Task: estimate the r2SCAN result for Zn2Ga5Sn (Immm).
Answer: unscreened free-carrier plasma energy ħω_p 7.95 eV, minimum unscreened ħω_p over polarizations 7.52 eV, lowest volume plasmon energy Ep 13.52 eV, localized surface plasmon resonance quality factor −ε1/ε2 at 633 nm 1.5, solar-weighted absorptance of an optically thick sample 13 % and luminous transmittance T_lum for a 10 nm thin film 8 %

Q: What does r2SCAN give for La2Pt4Sn3Sb (P-4m2)?
A: The PDOS(EF) of antimony 5p orbitals per eV per atom of Sb is 0.23.

Q: What does r2SCAN give for Fe3NiAl4 (P2/m)?
A: The average QTAIM atomic volume of Ni is 18.0 Å^3, the average QTAIM atomic volume of Fe is 17.6 Å^3 and the average QTAIM atomic volume of Al is 6.9 Å^3.

Task: estimate the r2SCAN+rVV10 result for C14H10CoN6O4 (Cc).
Answer: 46 component of the elastic stiffness tensor in Voigt notation -1.5 GPa

Task: estimate the r2SCAN+U result for Ca2MnO3 (Immm).
Answer: net magnetic moment μ 0.00 μB/atom

Task: estimate the r2SCAN result for HfNi6Al (P4/mmm).
Answer: interband ε2 at 3 eV 14 and interband ε2 at 5 eV 11

Q: What does r2SCAN give for Zr6Ni16Si7 (Fm-3m)?
A: The N(EF) is 0.56 per eV per atom.

Task: estimate the r2SCAN result for TaMo5 (C2/m).
Answer: interband ε2 at 0.5 eV 39, interband ε2 at 0.75 eV 26, interband ε2 at 1 eV 28, interband ε2 at 1.25 eV 31, interband ε2 at 1.5 eV 31 and interband ε2 at 2 eV 28